Calculated properties

We ran G0W0@ωB97X-D3(BJ)//ωB97X-D3(BJ) on gaseous ZnMe(OEt) (name: ethoxo(methyl)zinc) and found that its binding energy of occupied level 1 (counted from the highest, with levels of like energy grouped) is 9.6 eV.

When H<sub>3</sub>O⁺-assisted cleavage of the Mo–O bond by HF in water for the MoO<sub>2</sub>(OH)-OMoO<sub>2</sub>OH cluster model of MoO<sub>3</sub> (with 3 extra waters treated explicitly, 1 mol L⁻¹ preassembled etchant, metal first coordinates the incoming group) is calculated with ωB97M-V/SMD//B3LYP-D4 (remark: this method missed its lab check; no saddle was found, so a constrained structure stands in for it; includes the metal's uptake of water; the metal may hold too few waters; forms with a further bridge, which can be much lower, were left out), the electronic energy of the third transition state relative to the separated reactants (Mo-O breaks) is -74.5 kJ/mol.

When FeAl (space group Pm-3m) (in tension along [110], other stresses relaxed) is calculated with DFT-r2SCAN (remark: a lower, probably false magnetic state was set aside; run without spin, though a magnetic state lies lower at the highest stress; past the first instability in r2SCAN), the true tensile stress (at 7.5% tensile strain) is 20.3 GPa, the true tensile stress (at 10% tensile strain) is 25.7 GPa, the true tensile stress (at 12.5% tensile strain) is 30.3 GPa, the true tensile stress (at 15% tensile strain) is 34.1 GPa, the true tensile stress (at 17.5% tensile strain) is 37.0 GPa and the true tensile stress (at 20% tensile strain) is 39.2 GPa.

We ran DFT (LDA) on wurtzite BeO with 25% Mg on the cation sublattice (zero external stress, single Be<sub>36</sub>Mg<sub>12</sub>O<sub>48</sub> SQS cell, concerted ferroelectric switching via layered hexagonal geometry) (remark: not checked against measurements) and found that its switching barrier is 250.8 meV per formula unit and its energy of the reversed state relative to the start, with the dopants left in place is 6.9 meV per formula unit.

When an O atom (neighbours In at 2.10 Å (which has 5 O), In at 2.13 Å (6 O), In at 2.17 Å (6 O), In at 2.55 Å (6 O)) in amorphous oxide with a metal composition of In:Ga:Zn = 5:1:3 (pristine, quenched model 5, 1 eV broadening, energies calibrated against the measured ZnO peak) is calculated with LAK with a full core hole on r2SCAN geometries (remark: such values missed their lab check; a learned potential made the glass), the onset of the O K-edge absorption (where the cross-section reaches 0.25 Mb) is 531.16 eV, the centroid of the O K-edge absorption (over 528 to 548 eV) is 538.17 eV, the peak energy of the O K-edge absorption (1st of 2 peaks) is 533.1 eV and the peak energy of the O K-edge absorption (2nd of 2 peaks) is 539.0 eV.

When the H interstitial paired with substitutional Al in diamond-cubic Ge (at the measured lattice, charge 0, Cs symmetry, local vibrational mode: the 5th highest of 5, a bend or wag of H across its bonds to Ge and Al) is calculated with DFT-r2SCAN (remark: the cell may be too small), the harmonic wavenumber is 336 cm-1.

When a Si atom occupying a Hf lattice site paired with a Si atom occupying a Hf lattice site in m-HfO<sub>2</sub> (M<sub>tot</sub> = 1 μ_B at q = +1, M<sub>tot</sub> = 0 μ_B at q = 0) is calculated with DD-r2SCAN (remark: such values missed their lab check), the effective phonon energy (charge +1, along the +1/0 configuration coordinate) is 28 meV, the relaxation energy (charge 0, from the geometry of charge +1) is 1.86 eV, the Huang Rhys factor (charge 0, from the geometry of charge +1) is 52, the effective phonon energy (charge 0, along the +1/0 configuration coordinate) is 32 meV and the emission width at 0 K (electron capture at charge +1) is 0.67 eV.

We ran DFT-HSE06 on a Cr atom occupying a Ga lattice site in zinc-blende GaAs (space group #216) (charge 0, spin 3/2, about C3v symmetry, nucleus: Ga with 4 As at 2.44 to 2.45 Å, 4.1 Å from the atom with the most spin, mean of 3 alike) (remark: the isotropic part lacks core polarization) and found that its isotropic ⁶⁹Ga hyperfine coupling a is 39.4 MHz and its axial ⁶⁹Ga hyperfine coupling b (A∥ = a + 2b) is 1.52 MHz.

When an O atom (neighbours Ga at 1.82 Å (which has 4 O), Ga at 1.84 Å (4 O); 3.78 Å from the defect) at an O vacancy (charge 0; the missing O was bonded to 2 In and 1 Ga; nearest metals In at 1.6 Å, Ga at 1.8 Å, In at 2.7 Å, Ga at 3.0 Å and Ga at 3.3 Å) in amorphous indium-gallium oxide (1:2 In:Ga) is calculated with HSE06 on r2SCAN geometries (remark: such values missed their lab check; a learned potential made the glass), the quadrupole coupling C_Q of ¹⁷O is 4.33 MHz and the field-gradient asymmetry η is 0.87.

When Be on Al's site next to O on N's site in wurtzite AlN (space group P63mc) (charge 0, Cs symmetry, atom: the defect's O, with 3 Al as neighbours) is calculated with DFT-r2SCAN, the on-site force constant (stiffest axis, with all other atoms held) is 19.8 eV/Å², the on-site force constant (middle axis, with all other atoms held) is 18.5 eV/Å² and the on-site force constant (softest axis, with all other atoms held) is 7.88 eV/Å².

When a Ga atom (bonded to 4 O; 3.76 Å from the defect) at an O vacancy (charge 0; the missing O was bonded to 1 Ga and 2 Zn; nearest metals Ga at 1.5 Å, Zn at 1.6 Å, Zn at 1.7 Å, Zn at 3.5 Å and Zn at 3.6 Å) in amorphous gallium-zinc oxide (1:1 Ga:Zn) is calculated with DFT-r2SCAN (remark: such values missed their lab check; a learned potential made the glass), the quadrupole coupling C_Q of ⁷¹Ga is 14.6 MHz and the field-gradient asymmetry η is 0.16.

When a Rh atom occupying a W lattice site in WO<sub>3</sub> (space group #14) is calculated with DFT-r2SCAN (remark: the spin is unsure), the unpaired electrons (charge +1) is 2, the unpaired electrons (charge 0) is 3, the unpaired electrons (charge -1) is 2, the unpaired electrons (charge -2) is 1, the unpaired electrons (charge -3) is 0.0 and the local moment on the Rh atom (charge +1, in its PAW sphere) is 0.93 μB.

We ran RPBE//rev-vdW-DF2 on the formation of NiAl(s), 2 Al(CH<sub>2</sub>CHCH<sub>2</sub>)(CH<sub>3</sub>)<sub>2</sub>(g) and 5 CH<sub>4</sub>(g) from Ni(CH<sub>2</sub>CHCH<sub>2</sub>)<sub>2</sub>(g), 3 Al(CH<sub>3</sub>)<sub>3</sub>(g) and 5/2 H<sub>2</sub>(g) (remark: this method missed its lab check, putting depositions too far uphill) and found that its electronic reaction energy is -5.28 eV, its reaction free energy with each gas at 1 bar (200 °C) is -4.65 eV, its reaction free energy with each gas at 1 bar (300 °C) is -4.62 eV and its reaction free energy with each gas at 1 bar (400 °C) is -4.57 eV.

We ran HSE06 on r2SCAN geometries on an O atom (bonded to 2 In and 1 Zn; 2.55 Å from the defect) at an O vacancy (charge +2; the missing O was bonded to 2 In and 1 Zn; nearest metals Zn at 2.2 Å, In at 2.3 Å, In at 2.4 Å, Zn at 2.7 Å and In at 3.0 Å) in amorphous In-Ga-Zn oxide (In:Ga:Zn = 3:1:2) (remark: such values missed their lab check; a learned potential made the glass; includes a lasting rearrangement of the glass) and found that its quadrupole coupling C_Q of ¹⁷O is 5.69 MHz.

When Zn-site Hg at a full basal ⟨a⟩ screw dislocation in ZnO (space group #186) (Burgers vector 1/3⟨11-20⟩, line along ⟨11-20⟩, core structure: shuffle set, in the middle of a six-membered ring, one defect per 12.9 Å of line) is calculated with dielectric-dependent r2SCAN hybrid on r2SCAN geometries (remark: the same calculation in r2SCAN missed its lab check in Si), the binding energy to the dislocation (positive if they attract, charge 0) is 0.69 eV.

We ran DFT-r2SCAN on an O atom (bonded to 2 Ga and 1 Zn; 3.94 Å from the defect) at interstitial H (charge -1; as a hydroxyl; nearest metals Ga at 2.5 Å, In at 2.7 Å, In at 3.0 Å, Ga at 3.1 Å and Zn at 3.1 Å) in amorphous oxide with a metal composition of In:Ga:Zn = 1:2:1 (remark: not checked against measurements; a learned potential made the glass; it may ionize in a larger cell; metals trap two of the electrons, and in HSE06 such forms are almost never as stable as charge +1; without the cell's charged background, about 0.2 eV higher per unit of positive charge; with the core hole its sign may differ) and found that its initial-state O 1s binding-energy shift (relative to its element's mean in the defect-free film) is -0.30 eV and its initial-state O 1s binding-energy shift (relative to the same atom without the defect) is -0.05 eV.